Computed values

Formula, Symmetry, System, Method, Remark, Average electron effective mass [mₑ]
RbAgSiCl6, P312, -, PBEsol+D3(BJ), -, 0.79
In₂Al₄As₅P, P3m1, -, r²SCAN, -, 0.40
magnesium tantalate (MgTa₂O₆), P4₂/mnm, +1.5% uniaxial strain along [110], GGA-PBEsol, -, 1.49
Cs2PtBi2, Cmcm, -, HSE, -, 0.26
RbCl₂, I4/mmm, "+3% biaxial strain in the (110) plane, other dimensions held", r2SCAN+D3(BJ), -, 1.50
Pb2SeBr2, R-3m, -2.4% uniaxial strain along [1-100], r2SCAN+rVV10, -, 0.28
KCdPS₄, I4̄, -, LDA, -, 0.55
C₁₄H₁₈Ag₂Cl₄N₂, C2/m, -, r2SCAN+D3(BJ), doubtful, 1.44
GeS2, I-42d, "+2% biaxial strain in the (100) plane, other dimensions held", PBEsol+D3(BJ), -, 0.65
Cd5HgS3Te3, Cm, "+1.6% biaxial strain in the (001) plane, other dimensions held", LAK, -, 0.11
antimony pentachloride (SbCl₅), P2₁/c, at 3 GPa, r2SCAN+D3(BJ), doubtful, 2.27
SiH₃F₂NOS, P1̄, at 0.5 GPa, rev-vdW-DF2, -, 0.85